Computed values

1. monoclinic Co(NO₃)₂·2H₂O in P2₁/c: r2SCAN+U+rVV10 max. phonon frequency 3687 1/cm, highest LO phonon frequency at Γ 3687 1/cm, average phonon frequency 842 1/cm, equivalent Debye temperature for the first phonon frequency moment 1615 K, width of the largest phonon bandgap 1863 1/cm, ZPE 156.6 meV per atom
2. AgGa2AsSe2 in I-4m2: r2SCAN+rVV10 max. phonon frequency 288 1/cm, highest LO phonon frequency at Γ 288 1/cm, average phonon frequency 153 1/cm, equivalent Debye temperature for the first phonon frequency moment 294 K, width of the largest phonon bandgap 9 1/cm, ZPE 28.5 meV per atom
3. monoclinic Mg₂P₂Se₆ in C2/m: r2SCAN+rVV10 max. phonon frequency 498 1/cm, average phonon frequency 205 1/cm, equivalent Debye temperature for the first phonon frequency moment 394 K, width of the largest phonon bandgap 91 1/cm, ZPE 38.2 meV per atom, mass-specific isochoric heat capacity at 298 K 0.384 J/(g K)
4. tetragonal magnesium manganese selenide (MgMnSe₂) in P-4m2: r2SCAN+rVV10 max. phonon frequency 336 1/cm, highest LO phonon frequency at Γ 333 1/cm, average phonon frequency 173 1/cm, equivalent Debye temperature for the first phonon frequency moment 332 K, width of the largest phonon bandgap 33 1/cm, ZPE 32.2 meV per atom
5. rhombohedral nickel iron tantalum oxide (Ni₂FeTaO₆) in R3: r2SCAN+U max. phonon frequency 786 1/cm, highest LO phonon frequency at Γ 786 1/cm, average phonon frequency 357 1/cm, equivalent Debye temperature for the first phonon frequency moment 686 K, width of the largest phonon bandgap 50 1/cm, ZPE 66.5 meV per atom
6. rhombohedral copper platinum oxide (CuPt₃O₈) in R-3m: r2SCAN+rVV10 (remark: may be too low, without LO-TO splitting) max. phonon frequency 632 1/cm
7. monoclinic SrLaO₂(O₂) in Cm: r2SCAN meta-GGA (remark: may be too low, without LO-TO splitting) max. phonon frequency 1158 1/cm
8. NaHgF3 in P213: r2SCAN meta-GGA max. phonon frequency 415 1/cm, highest LO phonon frequency at Γ 413 1/cm, average phonon frequency 195 1/cm, equivalent Debye temperature for the first phonon frequency moment 375 K, width of the largest phonon bandgap 32 1/cm, ZPE 36.3 meV per atom